First-principles data

Within DFT-HSE06, orthorhombic indium oxide chloride (InOCl) (space group #59) is found to have a theoretical Eg of 4.0 eV.

Within DFT-r2SCAN, sulvanite-type Cu3TaSe4 (space group P-43m) is found to have a theoretical Eg of 1.8 eV. When it is measured, the band gap is 2.35 eV (sulvanite).

hexagonal sodium hexafluorozirconate(IV) (Na2ZrF6) (space group #189) was studied in DFT-PBEsol, where its theoretical Eg equals 6.8 eV.

Within DFT-PBE, tetragonal CsRhSn4 (space group #140) is found to have a theoretical Eg of 0.0 eV.